Calculated properties

Formula; Space group; Case; Functional; Result
Fe3Cd2B; P4132, cubic; -; DFT (r2SCAN); volume 13 Å³ per atom
K2NbO3Cl; I4mm, tetragonal; -; DFT (r2SCAN); volume 19 Å³ per atom
Ag2CdO4; I41/amd, tetragonal; -; DFT (r2SCAN); "density 6.47 g/cm³; energy above competing phases 117 meV/atom; cohesive energy 2.95 eV/atom"
Li2U3V2O15; I41/amd; -; hybrid DFT (HSE06); calculated least direct gap 4.32 eV
CaMoB4; Pbam; -; DFT (r2SCAN); "density 4.68 g/cm³; energy above competing phases 71 meV/atom; cohesive energy 5.81 eV/atom; states at Fermi level 0.10 per eV per atom"
Ge23WN32; R-3m, rhombohedral; -; DFT (r2SCAN); volume 10 Å³ per atom
Sc3HfP4; Cmmm, orthorhombic; -; DFT (r2SCAN); net moment 0.0 μB per atom
Ba2Sr2HfZr3O12; Pc, monoclinic; -; DFT (r2SCAN); energy of formation -3.6 eV per atom
Rh2HfSn; P63/mmc, hexagonal; (10-12) face; DFT (r2SCAN); work function 4.2 eV
SbB4As3O16; I-4, tetragonal; -; r²SCAN0; "density 3.81 g/cm³; energy above competing phases 53 meV/atom"
BaPb26Se27; Fm-3m, cubic; (210) face; DFT (r2SCAN); surface energy 0.3 J/m²
Co2GeSi3; R-3m, rhombohedral; -; DFT (r2SCAN); volume 13 Å³ per atom
Ge2Ru3O10; P21/c; -; DFT (r2SCAN); "shear modulus 61 GPa; Young's modulus 157 GPa"
SbS; C2/c, monoclinic; -; r²SCAN+rVV10; "Debye mean of the sound speeds 1.24 km/s; highest sound speed in any direction 2.84 km/s; lowest sound speed in any direction 0.65 km/s; acoustic impedance of a polycrystal 9.4 MRayl; least lattice thermal conductivity at 300 K by Cahill's model 0.26 W/(m K)"
Ba4Ti3O10; Fmm2; -; hybrid DFT (HSE06); "calculated least direct gap 4.12 eV; calculated band gap with spin-orbit coupling 3.87 eV"
TlAuS2; C2/m, monoclinic; -; hybrid DFT (HSE06); "calculated least direct gap 0.81 eV; calculated band gap with spin-orbit coupling 0.34 eV; density 6.77 g/cm³; energy above competing phases 61 meV/atom"